Formula	Case	Functional	Remark	Energy with respect to bulk rutile (P42/mnm) and gas-phase H$_2$O at 0 K [meV per cation]
freestanding (101)-oriented rutile GeO$_2$ (P42/mnm) film 6 cation layers thick	2×1 cell, with 1 H2O taken up on each face per 46 Å² cell	PBEsol on r2SCAN+rVV10 geometries	not checked against measurements	262.3
freestanding (001)-oriented rutile TiO$_2$ (P42/mnm) film 10 cation layers thick	2×2 cell, with 8 H2O taken up on each face per 84 Å² cell	r2SCAN+rVV10	not checked against measurements; these methods wrongly put other TiO2 phases below rutile	-81.5